DFT results

With DD-PBE0, we obtain for HgTl2PbBr4 [C2/m] a calculated band-gap energy of 2.69 eV.
Calculations on CuHg2AlSe4 [Cm] (+2% uniaxial strain along [001]) with DFT-r2SCAN yield a volume of 25.7 Å^3/atom.
Calculations on SnBi4S7 [P-3m1, No. 164] with vdW-DF-cx yield a hole conductivity effective mass (directional harmonic mean) of 0.229 m₀.
With PBEsol+SOC, we obtain for NpCl4 (neptunium(IV) chloride) [I41/amd, No. 141] (remark: doubtful) a calculated band-gap energy of 0.00 eV.